cubic Cu (copper) (Fm-3m, cubic), O bound to a monovacancy; PBEsol on rescaled r²SCAN geometries (remark: not checked against measurements); base-10 logarithm of the number of vacancies per host atom needed to bind half of the oxygen atoms at 100 °C -14.8; base-10 logarithm of the number of vacancies per host atom needed to bind half of the oxygen atoms at 400 °C -8.7; base-10 logarithm of the number of vacancies per host atom needed to bind half of the oxygen atoms at 800 °C -6.0
the gas-phase dissociation ZnFI⁺ → ZnI + F⁺; ωB97M-V//ωB97X-D3(BJ) (remark: not checked against measurements); dissociation energy D_0 12.43 eV
unsupported (010) nanosheet comprising 6 cationic layers of m-ZrO2 (P21/c), biaxially strained by -1.5%, no adsorbates; r²SCAN+rVV10 (remark: not checked against measurements; the k-mesh can miss a band edge); electron affinity measured from the bulk EC to the mean of the two surface vacuum levels 3.97 eV
pašavaite (Pd3Pb2Te2), r²SCAN geometry, a < c < b setting; DFT-PBEsol; ⟨vF⟩ 6.20 ×10⁵ m/s
H interstitial in amorphous In-Ga-Zn-O (In:Ga:Zn = 10:1:1), number of atoms: 177, sample index: 7; r²SCAN + transition-state theory (remark: a learned potential made the glass; not checked against measurements); ratio of proton to deuteron diffusivity at 100 °C 4.5; ratio of proton to deuteron diffusivity at 200 °C 3.0; ratio of proton to deuteron diffusivity at 300 °C 2.4; ratio of proton to deuteron diffusivity at 400 °C 2.1
InGaZnO4 (amorphous, quench rate = 270 K/ps), H atom (of a hydroxyl; nearest O at 0.977 and 1.81 Å; its O has Zn at 2.15 Å (which has 3 O), In at 2.18 Å (6 O), In at 2.37 Å (5 O)) at interstitial H (charge -1; as a hydroxyl; nearest metals Ga at 2.4 Å, In at 2.5 Å, Zn at 2.5 Å, In at 2.8 Å and In at 2.8 Å); DFT (r2SCAN) (remark: such values missed their lab check, which had only other elements; a learned potential made the glass; metals trap two of the electrons, and in HSE06 such forms are almost never as stable as charge +1; includes a lasting rearrangement of the glass); quadrupolar coupling C_Q(²H) 0.255 MHz; EFG tensor asymmetry 0.03
Cl at the coincidence-type interphase boundary between (111)-oriented Cu and (0001)-oriented, Ta-terminated trigonal Ta2N, solute replacing Cu, d = 3.2 Å from the interface plane, solute density 1/0.72 nm⁻², coincidence cell 13:9, twist 13.9°, ε(Ta2N) = -1.2%, -1.2%; DFT (r2SCAN) (remark: not checked against measurements; an idealized interface, with no sites tried inside the Ta2N); segregation energy relative to a substitutional site in bulk Cu (negative = favorable segregation) -0.30 eV
normal Si–Si bond in the vicinity of the Si0.75Ge0.25(001)/SiO2 interface (Si0.75Ge0.25 at the in-plane lattice constant of Si), 1.6 Å into the Si0.75Ge0.25 from interface 1, total charge 0, reaction: Si-Si + HF → Si-F + H-Si; r²SCAN + transition-state theory with a kT/h prefactor (remark: one path at one site in one model; the products have a lower arrangement; not checked against measurements); decadic logarithm of the ZPVE-corrected rate constant of the reverse reaction in s⁻¹ at 125 °C -6.4; decadic logarithm of the ZPVE-corrected rate constant of the reverse reaction in s⁻¹ at 400 °C 1.7
surface monovacancy on fcc Ir(100), larger 175-site slab cell, bulk-terminated surface; DFT (r2SCAN) (remark: not checked against measurements); bulk-referenced formation energy 0.69 eV
elementary step CH3CN* + * → CH2CN* + H* on Mo(110); RPBE//rev-vdW-DF2; activation barrier relative to the adsorbed reactant 1.05 eV; apparent activation energy relative to the gas-phase reactant -1.20 eV
AlH(N(CH3)3)(ads) → AlH(ads) + N(CH3)3(ads) on CoAl(110) (Al/Co-terminated); r²SCAN+rVV10//rev-vdW-DF2 (remark: the same calculation in rev-vdW-DF2 missed its lab check; the slab's lower magnetic state isn't used; further bonds break past the saddle); activation barrier relative to the adsorbed reactant 1.52 eV
W (110), bare, (diisopropylamino)silane adsorbed, 1.13 nm² slab cell, gas phase at 10 Pa; transition-state theory on optB88-vdW//r²SCAN+rVV10 (remark: not checked against measurements); log10 of the equilibrium site occupancy (fraction of sites) by the intact molecule at 250 °C, neglecting reactions 0.0